{"compound": "decomposition of surface-bound CCHC(C)O to surface-bound CCC(C)O and hydrogen adatom on Mo(321)", "method": "harmonic transition-state theory on optB88-vdW//rev-vdW-DF2", "remark": "the same calculation in rev-vdW-DF2 missed its lab check on barriers", "log10 k_f(200 °C) in s⁻¹": 4.6, "log10 k_f(300 °C) in s⁻¹": 6.1, "log10 k_f(400 °C) in s⁻¹": 7.2, "log10 of the backward rate constant in site⁻¹ s⁻¹ at 300 °C and unit coverages": 5.3}
{"compound": "SiGe:Ga (F-43m, N_Ga = 2.2×10²⁰ cm⁻³, 0.926% of Si sites)", "system": "ordered-alloy model without spin-orbit coupling, periodic arrangement of neutral dopant atoms, undoped bulk r2SCAN cell dimensions", "method": "LAK on r²SCAN geometries", "remark": "the same calculation in HSE06 missed its lab check", "hole effective mass from the plasma frequency [m_0]": 0.310, "unscreened plasma frequency [eV]": 0.983}
{"compound": "rutile TiO2 with 2 Al for Ti and 1 O vacancy in 16 formula units", "system": "lowest arrangement found, (110) film clamped to the lattice of IrO2, space group Cm, the ideal rutile cell's axes a ≤ b", "method": "LDA", "remark": "not checked against measurements; the rutile cell can't hold a distortion that may lower it; for one orientation of the dopants", "length of lattice vector a [Å]": 4.428, "lattice constant b [Å]": 4.428, "unit cell parameter c [Å]": 3.140, "V per formula unit [Å3]": 30.78, "maximum lattice angle deviation from 90° [°]": 0.8}
{"compound": "OH-terminated amorphous SiO2 (4.1 OH nm⁻²)", "system": "tricarbonyl(2,3-dimethylbutadiene)ruthenium adsorbed on a full inhibitor layer of bis(dimethylamino)dimethylsilane (bound by SiMe2(NMe2)2 + H* → SiC4H12N* + C2H7N; 2.1 per nm²), less one molecule per cell,, supercell area of 1.45 nm²", "method": "r²SCAN+rVV10", "remark": "not checked against measurements; one patch of a glass that a learned potential made; the reference layer relaxed to a lower form; the slab has a lower form", "molecular adsorption energy (negative if bound) [eV]": -0.64}
{"compound": "fragmentation of gaseous Ir(O2CH)2 into Ir(O2CH) and O2CH⁻ upon electron capture", "method": "CCSD(T)//ωB97X-D3(BJ)", "remark": "not checked against measurements; a ground state's spin is unsure", "0 K thermochemical threshold energy [eV]": 1.65}
{"compound": "amorphous phase of In-Ga-Zn-O with 2:1:1 cation stoichiometry", "system": "O atom (bonded to 3 In and 1 Zn; to 2 In and 1 Zn without the defect; 3.45 Å from the defect) at an O vacancy (charge 0; the missing O was bonded to 1 Ga and 2 Zn; nearest metals Ga at 1.6 Å, Zn at 1.6 Å, Zn at 2.8 Å, Zn at 3.0 Å and Zn at 3.3 Å)", "method": "r2SCAN", "remark": "not checked against measurements; a learned potential made the glass; with the core hole its sign may differ", "initial-state ΔBE(O 1s) vs. the O mean in the defect-free film [eV]": 0.13, "change in the atom's initial-state O 1s binding energy on introducing the defect [eV]": 0.00}
{"compound": "near-interface N dangling bond with three Ga back bonds for SiO2 on polar-oriented Al0.25Ga0.75N", "system": "1.0 Å into the Al0.25Ga0.75N from interface 2, the N face, (000-1), of Al0.25Ga0.75N against SiO2, total charge +1, reaction: N-H + H on an anion → bare N + H2", "method": "HISS", "remark": "one path at one site in one model; not checked against measurements", "E(initial) − E(neutral DB) − E(H2, gas) − E(hole at Al0.25Ga0.75N VBM) [eV]": -5.50}
{"compound": "(100) germanium with a 2×1 dimer reconstruction and every dimer atom singly H-terminated", "system": "etch step (*Ge)2(*GeH)GeH + HF(g) + H2O(g) → (*Ge)2(*GeH)GeF + H2(g) + H2O(g) (HF replacing H, with H2O as the proton's relay), in-plane cell area of 1.28 nm²", "method": "HSE06-D3(BJ)//r²SCAN+rVV10", "remark": "r2SCAN+rVV10 missed its lab check on barriers", "E_act (adsorbed reactants → TS) [eV]": 1.60, "ΔE_TS vs. isolated reactants [eV]": 0.88, "E_a,rev (from adsorbed products) [eV]": 1.57}
{"compound": "cubic nickel monoaluminide (NiAl)", "space_group": "Pm-3m, #221", "system": "interstitial S atom, another low-energy site, S coordinated by 4 Ni and 2 Al, 1.51 Å from the closest ideal Al lattice site", "method": "r2SCAN", "remark": "not checked against measurements", "energy above the r2SCAN ground-state configuration (S coordinated by 4 Ni and 2 Al, ZPE not included) [eV]": 0.00}
{"compound": "beta-Si3N4", "space_group": "P63/m", "system": "B on Si's site next to a vacancy of N, charge -1, spin 1/2, on the N site with 3 Si at a mean 1.73 Å, about Cs symmetry, nucleus: N with 3 Si at 1.71 to 1.81 Å, 1.81 Å from the atom with the most spin, mean of 2 alike", "method": "DD-PBE0 on HSE06 geometries", "remark": "this charge is never the stable one", "isotropic part of the nitrogen-14 hyperfine tensor [MHz]": 9.16, "¹⁴N dipolar HFCC A_dip (A∥ = A_iso + 2A_dip) [MHz]": 0.58, "¹⁴N quadrupole coupling constant e²qQ/h [MHz]": -2.29, "spin-up minus spin-down electron count in the atom's Voronoi cell [electrons]": 0.013}
{"compound": "the gas-phase dissociative ionization e⁻ + ZrCl3(NH2) → ZrCl3⁺ + NH2 + 2 e⁻", "method": "r²SCAN-D4//ωB97X-D3(BJ)", "remark": "not checked against measurements", "0 K thermochemical threshold energy [eV]": 11.89}
{"compound": "the gas-phase dissociation Fe(CO)2(NO)⁻ → Fe(CO)2 + NO⁻", "method": "ωB97M-V//ωB97X-D3(BJ)", "remark": "not checked against measurements; the double hybrid and the other functionals disagree; a ground state's spin is unsure; spin-contaminated", "0 K dissociation energy [eV]": 3.48}
{"compound": "an isolated pair of neutral Ni and Cu atoms", "system": "lowest electronic state found, spin-unrestricted", "method": "scalar-relativistic Hartree-Fock", "remark": "unlike r2SCAN's", "number of spin-up minus spin-down electrons with the atoms 0.9 Å apart": 5, "number of spin-up minus spin-down electrons with the atoms 1 Å apart": 3, "number of spin-up minus spin-down electrons with the atoms 1.2 Å apart": 3, "number of spin-up minus spin-down electrons with the atoms 1.3 Å apart": 3, "number of spin-up minus spin-down electrons with the atoms 1.4 Å apart": 3, "number of spin-up minus spin-down electrons with the atoms 1.5 Å apart": 3}
{"compound": "otherwise H-covered Si(001)-2×1", "system": "band of the antisymmetric C-H stretch of CH3 bonded to Ge (2 modes per cell) at the reacting site after the step SiH3CH3(g) → SiH3* + CH3* (at neighbouring atoms of two dimers in one row (bare Ge and bare Ge)), 2.4 nm² cell", "method": "rev-vdW-DF2", "remark": "the product may have lower forms", "mean length of the bonds involved in the stretch [Å]": 1.100}
{"compound": "bare Ru(0001)", "system": "N atom (bonded to N, and to 3 Ru of the surface) of intact adsorbed N2O, coverage 0.99 per nm²", "method": "RPBE ΔSCF on r²SCAN+rVV10 geometries", "remark": "at best metastable, as a reacted form is lower", "N 1s core-electron binding energy (CEBE) from E_F on a scale anchored to one measured line [eV]": 398.21}
{"compound": "a-InGaZnO4 model prepared by cooling at 3 K/ps", "system": "O atom (bonded to 1 In, 1 Ga and 2 Zn at 1.90 to 2.30 Å), quenched, defect-free, sample ID 3", "method": "r²SCAN with semicore states", "remark": "such values missed their lab check; a learned potential made the glass", "¹⁷O C_Q [MHz]": -3.22}
{"compound": "perovskite SrTiO3 with 1 Mg for Ti and 1 O vacancy in 8 formula units", "system": "lowest arrangement found, stress-free, space group Pm, pseudocubic axes a ≤ b ≤ c", "method": "LDA", "remark": "the same calculation in r2SCAN+rVV10 missed its lab check; the cell is polar, so this may be a frozen ferroelectric's response; omits the quantum motion that keeps real SrTiO3 non-polar", "soft phonon frequency for polarization along a [cm-1]": 101, "soft-mode frequency along the b axis [cm-1]": 101, "c-axis soft-mode frequency [cm-1]": 92, "fraction of the a-axis ionic permittivity due to the soft mode": 0.25, "soft-mode fraction of the ionic dielectric constant along b": 0.27, "relative weight of the soft mode in the phonon part of the permittivity (E ∥ c)": 0.56}
{"compound": "rhombohedral LaAlO3", "space_group": "R-3c", "system": "C migration by the interstitial mechanism, path: the lowest for long-range travel within one plane, charge +4", "method": "HSE06", "remark": "not checked against measurements", "migration barrier [eV]": 2.01}
{"compound": "fragmentation of gaseous B(OH)2 into B(OH) and OH⁻ upon electron capture", "method": "ωB97M-V//ωB97X-D3(BJ)", "remark": "not checked against measurements", "0 K thermochemical threshold energy [eV]": 2.36}
{"compound": "gaseous WF4(AsH3)", "system": "name: (arsine)tetrafluorotungsten", "method": "ωB97M-V//ωB97X-D3(BJ)", "remark": "not checked against measurements", "adiabatic electron affinity EA_ad (anion fragments into a weakly bound complex) [eV]": 1.94}
{"compound": "the aqueous reaction H11N5Si3 (SMILES N[Si]1(N)N[SiH2]N[SiH2]N1) + H2O → Si(OH)(NH2)2(NHSiH2NHSiH2NH2)", "system": "undissociated molecules at 1 mol/L in pure water, no explicit solvent", "method": "PBE0-D3(BJ)/SMD//B3LYP-D4", "remark": "checked against only a few measurements", "G(products) − G(reactants) at 25 °C [kJ mol⁻¹]": -30.7}
{"compound": "cubic carbon (C)", "space_group": "Fd-3m, #227", "system": "sheared along [001] on (110), cell otherwise free to relax", "method": "r2SCAN", "min. phonon freq. (17.5% shear strain, small-supercell q-points, excl. Γ acoustic modes, imaginary if < 0) [THz]": 15.06}
{"compound": "van der Waals stack of 4 MoSe2 monolayers in the sequence AbA–BaB–AbA–BaB", "system": "anion positions in capital letters, lowest atomic plane first", "method": "HSE06 on r²SCAN+rVV10 geometries", "remark": "not checked against measurements", "⟨φ⟩_2 − ⟨φ⟩_1 (layer averages of the electrostatic potential at the atoms, numbered from the lowest layer) [mV]": 7.6, "⟨φ⟩_3 − ⟨φ⟩_2 (layer averages of the electrostatic potential at the atoms, numbered from the lowest layer) [mV]": 0.0, "⟨φ⟩_4 − ⟨φ⟩_3 (layer averages of the electrostatic potential at the atoms, numbered from the lowest layer) [mV]": -7.6}
{"compound": "Ge substituting for Ga in free-standing monolayer GaTe", "method": "HSE06", "remark": "such sites, shapes and spins missed their lab check", "μ_spin, net, at charge +1 [Bohr magnetons]": 0.0, "Ge–Ga bond length to the nearest neighbor (q = +1) [Å]": 2.51, "net atomic charge of Ge from Bader analysis, charge state +1 [e]": 0.29, "μ_spin, net, at charge 0 [Bohr magnetons]": 1, "Ge–Ga bond length to the nearest neighbor (q = 0) [Å]": 2.58, "net atomic charge of Ge from Bader analysis, charge state 0 [e]": 0.29}
{"compound": "cubic zinc-blende GaN with 25% of the cations substituted by Ca and 25% by Zr", "system": "zero stress, one Ga24Ca12Zr12N48 special quasirandom structure (SQS)", "method": "r²SCAN+rVV10", "remark": "the same calculation in HSE06 missed its lab check", "theoretical band gap (counting any defect levels) [eV]": 1.56}
{"compound": "Ta segregant at the coincidence interface between Cu(111) and β-Si3N4(0001)", "system": "1 solute per 0.50 nm², 9:1 surface unit cell match, twist angle 0°, Si3N4 strain -0.3% and -0.3%", "method": "PBEsol", "remark": "the same calculation in r2SCAN missed its lab check; an idealized interface, with no sites tried inside the Si3N4; the fracture surfaces are metastable; the conductor would break within itself first; includes a transfer of charge that parted faces wouldn't have", "Rice-Wang ΔW_sep per solute, solute retained on the cleaved Si3N4 surface (< 0 embrittling) [eV]": -0.73}
{"compound": "a 2-atom Ir cluster on monolayer 1T-PtSe2", "system": "unreacted with the surface", "method": "r²SCAN+rVV10", "remark": "this method missed its lab check; rests on an intact structure that is metastable against reacting with the surface; the flat form isn't level", "energy of the heaped or upright form less the flat-lying form [eV]": 0.19}
{"compound": "HfO2(-111) (monoclinic, hydroxylated, terminal OH 2.3/nm², bridging OH 2.3/nm²)", "system": "tetrakis(dimethylamido)hafnium adsorbed, supercell area of 1.31 nm²", "method": "rev-vdW-DF2//r²SCAN+rVV10", "remark": "not checked against measurements", "molecular adsorption energy (negative if bound) [eV]": -2.41}
{"compound": "magnesium oxide (MgO)", "system": "C at the O position", "method": "HSE06", "PL band width W(300 K) for hole capture by the -1 state [eV]": 0.73}
{"compound": "initially bare Al(110), after adsorbing 2.2 Cl per nm²", "system": "reaction Cl(g) → Cl(surface), 0.90 nm² cell", "method": "RPBE//r²SCAN+rVV10", "remark": "r2SCAN+rVV10 missed its lab check", "coverage-averaged reaction energy, 0 → this coverage [eV]": -3.44}
{"compound": "MoO2F2 + CH3OH → MoO2(CH3O)F + HF (gas-phase protonolysis)", "method": "transition-state theory with Eckart tunneling on CCSD(T)//ωB97X-D3(BJ)", "remark": "the same calculation in ωB97M-V missed its lab check on rates; its basis overbinds saddles with such heavy atoms, so the barrier is probably too low", "common logarithm of the high-pressure limiting rate coefficient in cm³ molecule⁻¹ s⁻¹ at 100 °C": -14.6, "common logarithm of the high-pressure limiting rate coefficient in cm³ molecule⁻¹ s⁻¹ at 200 °C": -14.5, "common logarithm of the high-pressure limiting rate coefficient in cm³ molecule⁻¹ s⁻¹ at 300 °C": -14.5, "common logarithm of the high-pressure limiting rate coefficient in cm³ molecule⁻¹ s⁻¹ at 400 °C": -14.4}
{"compound": "Ti2N", "space_group": "P42/mnm", "system": "Mn on Ti's site, rich limits set by the pure elements or spontaneous vacancies, ignoring other compounds", "method": "optB86b-vdW on r²SCAN geometries", "remark": "not checked against measurements", "solution energy of Mn under Ti-rich conditions, relative to bulk Mn [eV]": 1.73, "solution energy of Mn under N-rich conditions, relative to bulk Mn [eV]": -0.44}